Simulation summary

Q: What does r2SCAN+rVV10 give for monoclinic Ag2SiS3(10-1) on top of trigonal BaMg2As2(0001)?
A: The work of interfacial separation is 0.521 J/m^2, the shortest interfacial contact distance is 2.52 Å and the dipole potential step across the interface is 0.380 eV.

Q: What does r2SCAN+rVV10 give for rhombohedral CaMgC2O6(10-14) on top of tetragonal SrO2(001)?
A: The work of interfacial separation is 0.405 J/m^2, the shortest interfacial contact distance is 2.47 Å and the dipole potential step across the interface is 0.272 eV.